Computed values

formula; space group; case; functional; largest local spin magnetic moment μ_spin [Bohr magnetons]; strain-induced change in total energy [meV per atom]; mean in-plane stress σ_∥ (positive = tensile) [GPa]
NaMoTl2F6; Fm-3m; +1% biaxial strain in the (111) plane; DFT-r2SCAN; 1.969; 0.656; 0.656